Computed values

HSE06 gives interstitial H in amorphous InGaZnO4 of low density (4.75 g/cm³) (168-atom sample no. 4) (remark: a learned potential made the glass; the activation energy is too high, to judge by measurements) a macroscopic migration barrier, highest saddle on the easiest long-range path minus deepest-site energy, q = +1 of 1.55 eV.